DFT results

Compound; Space group; Method; Mean atomic volume [Å3/atom]
PdNi3SiGe3; Pm; DFT (PBE); 14.2
LuNbO4; No. 26; MACE-MPA-0 (machine-learned potential); 12.2